Formula; Symmetry; Case; Method; Result
zinc-blende AlP; F-43m; on the lattice of GaP; GGA-PBEsol; "mean distance to the closest neighbouring atom 2.354 angstrom; mean distance d_avg of the 4 nearest atoms from the Al site 2.354 angstrom"
FeCoNi2; Pmma; on the lattice of FePtNi2; GGA-PBEsol; "mean distance to the closest neighbouring atom 2.545 angstrom; mean distance d_avg of the 12 nearest atoms from the Co site 2.565 angstrom"
HfPtS2Se2; P3m1; +2% uniaxial strain along [1-100], other dimensions held; r2SCAN+D3(BJ); "mean distance to the closest neighbouring atom 2.512 angstrom; minimum distance from S to its nearest neighbors 2.429 angstrom; longest S–neighbour distance in the first coordination sphere 2.549 angstrom"
TiCl4; P2/c; on the lattice of ZrCl4; r2SCAN+D3(BJ); "mean distance to the closest neighbouring atom 2.267 angstrom; mean distance d_avg of the 6 nearest atoms from the Ti site 2.380 angstrom"
defect chalcopyrite HgAl2Se4; -; +3% biaxial strain in the (110) plane, other dimensions held; GGA-PBEsol; "mean distance to the closest neighbouring atom 2.461 angstrom; minimum distance from Se to its nearest neighbors 2.422 angstrom; longest Se–neighbour distance in the first coordination sphere 2.698 angstrom"
IrNiGe2; Pmn21; +1% biaxial strain in the (001) plane, other dimensions held; GGA-PBE; "mean distance to the closest neighbouring atom 2.440 angstrom; minimum distance from Ir to its nearest neighbors 2.444 angstrom; longest Ir–neighbour distance in the first coordination sphere 3.066 angstrom"
Ga6InN7; R-3m; on the lattice of Sc6InN7; GGA-PBEsol; "mean distance to the closest neighbouring atom 2.238 angstrom; mean distance d_avg of the 6 nearest atoms from the Ga site 2.231 angstrom"
YGe2NbO8; I-4; +2% uniaxial strain along [100], other dimensions held; GGA-PBEsol; "mean distance to the closest neighbouring atom 1.851 angstrom; minimum distance from O to its nearest neighbors 1.784 angstrom; longest O–neighbour distance in the first coordination sphere 1.800 angstrom"
BiSbS3; -; sheet, +0.75% uniaxial strain in its plane, at right angles to a shortest lattice vector; GGA-PBEsol; "mean distance to the closest neighbouring atom 2.725 angstrom; thickness between the outermost atoms 6.515 angstrom; minimum distance from Bi to its nearest neighbors 2.712 angstrom; longest Bi–neighbour distance in the first coordination sphere 2.950 angstrom; transverse in-plane strain ε_trans -0.201 %"
ordered Zr0.25Ti0.75Si; Pm; +1% biaxial strain in the (001) plane, other dimensions held; r²SCAN; "mean distance to the closest neighbouring atom 2.525 angstrom; minimum distance from Ti to its nearest neighbors 2.583 angstrom; longest Ti–neighbour distance in the first coordination sphere 2.858 angstrom"
Rb4ZnPAs; R3m; on the lattice of K4ZnPAs; r²SCAN; "mean distance to the closest neighbouring atom 2.871 angstrom; mean first-shell distance at the Rb site 3.675 angstrom"
Ti8Mo4CN3; P-3m1; on the lattice of Zr8Mo4CN3; r²SCAN; "mean distance to the closest neighbouring atom 2.405 angstrom; mean distance d_avg of the 3 nearest atoms from the Ti site 2.183 angstrom"
InScO3; P63/mmc; on the lattice of InAlO3; GGA-PBEsol; "mean distance to the closest neighbouring atom 1.975 angstrom; mean distance d_avg of the 5 nearest atoms from the Sc site 1.927 angstrom"
GeSi6C; Pm; +2.4% uniaxial strain along [010], other dimensions held; GGA-PBEsol; "mean distance to the closest neighbouring atom 2.159 angstrom; minimum distance from C to its nearest neighbors 1.937 angstrom; longest C–neighbour distance in the first coordination sphere 2.108 angstrom"
ordered Zr0.5Hf0.5O2; P-4m2; on the lattice of ZrTiO4; GGA-PBEsol; "mean distance to the closest neighbouring atom 2.048 angstrom; mean distance d_avg of the 4 nearest atoms from the Hf site 2.042 angstrom"
AuCd; P63/mmc; on the lattice of AuSn; GGA-PBE; "mean distance to the closest neighbouring atom 2.871 angstrom; mean distance d_avg of the 6 nearest atoms from the Cd site 2.914 angstrom"
Ba3ZrTi2O9; P4/mmm; +1% biaxial strain in the (001) plane, other dimensions held; GGA-PBEsol; "mean distance to the closest neighbouring atom 2.175 angstrom; minimum distance from O to its nearest neighbors 1.945 angstrom; longest O–neighbour distance in the first coordination sphere 2.134 angstrom"
NiCuAl3; P3m1; +3.6% shear strain between [1-100] and [0001]; GGA-PBEsol; "mean distance to the closest neighbouring atom 2.424 angstrom; minimum distance from Cu to its nearest neighbors 2.445 angstrom; longest Cu–neighbour distance in the first coordination sphere 2.786 angstrom"
HfPdSe4; P2/m; +3% biaxial strain in the (100) plane, other dimensions held; rev-vdW-DF2; "mean distance to the closest neighbouring atom 2.604 angstrom; minimum distance from Pd to its nearest neighbors 2.572 angstrom; longest Pd–neighbour distance in the first coordination sphere 2.614 angstrom"
PbZnTe2; -; 2D sheet, +1% biaxial strain in its plane; GGA-PBE; "mean distance to the closest neighbouring atom 2.822 angstrom; thickness between the outermost atoms 5.203 angstrom; minimum distance from Te to its nearest neighbors 2.623 angstrom; longest Te–neighbour distance in the first coordination sphere 3.028 angstrom"
ordered Sn0.25Si0.25Ge0.5; P-4m2; +1.5% biaxial strain in the (100) plane, other dimensions held; GGA-PBE; "mean distance to the closest neighbouring atom 2.537 angstrom; minimum distance from Ge to its nearest neighbors 2.490 angstrom; longest Ge–neighbour distance in the first coordination sphere 2.671 angstrom"
VMoZn6; P4/mmm; +2.4% biaxial strain in the (100) plane, other dimensions held; GGA-PBEsol; "mean distance to the closest neighbouring atom 2.686 angstrom; minimum distance from V to its nearest neighbors 2.681 angstrom; longest V–neighbour distance in the first coordination sphere 2.715 angstrom"
wurtzite AlSb; P63mc; +1% biaxial strain in the (11-20) plane, other dimensions held; GGA-PBE; "mean distance to the closest neighbouring atom 2.710 angstrom; minimum distance from Al to its nearest neighbors 2.710 angstrom; longest Al–neighbour distance in the first coordination sphere 2.729 angstrom"
NbW3Se8; Imm2; +2% biaxial strain in the (010) plane, other dimensions held; PBE+D3(BJ); "mean distance to the closest neighbouring atom 2.555 angstrom; minimum distance from Se to its nearest neighbors 2.542 angstrom; longest Se–neighbour distance in the first coordination sphere 2.601 angstrom"